With DD-r2SCAN, we obtain for interstitial Ru in 4H-SiC [P63mc] (net spin 1 μB at charge -1 and 0 μB at charge -2) (remark: such values missed their lab check) an E_rel (q = -1, from the q = -2 geometry) of 0.53 eV, a Huang–Rhys factor in charge state -1, starting from the geometry of charge state -2 of 17, an effective phonon energy ħΩ in charge state -1, along the -1/-2 configuration coordinate of 27 meV, an E_rel (q = -2, from the q = -1 geometry) of 0.60 eV, a Huang–Rhys factor in charge state -2, starting from the geometry of charge state -1 of 15 and an effective phonon energy ħΩ in charge state -2, along the -1/-2 configuration coordinate of 35 meV.